When Ga2MgY2 [P4/mbm] is calculated with r²SCAN, from the optical spectrum, the free-carrier plasma energy is 3.22 eV. When Nb2CuC [P63/mmc] (wavelength: 800, thickness: 10) is calculated with PBEsol, from the optical spectrum, the free-carrier plasma energy is 4.21 eV. When BaBi7Te2 [R-3m] is calculated with r²SCAN+rVV10, from the optical spectrum, the free-carrier plasma energy is 2.51 eV. When SnAu2Li2 [R-3m] (wavelength: 633, thickness: 10) is calculated with PBEsol, from the optical spectrum, the free-carrier plasma energy is 6.98 eV. We ran PBEsol, from the optical spectrum on Pt3Sc4 [P4/mmm] (wavelength: 633, thickness: 10) and found that its free-carrier plasma energy is 4.14 eV. We ran r²SCAN+rVV10, from the optical spectrum on AuPdCs2 [P-3m1] and found that its free-carrier plasma energy is 3.02 eV. We ran r²SCAN, from the optical spectrum on Nb5Pd4As4 [I4/m] and found that its free-carrier plasma energy is 2.42 eV. We ran PBEsol, from the optical spectrum on InZnLi [P-6m2] (wavelength: 300, thickness: 10) and found that its free-carrier plasma energy is 6.52 eV.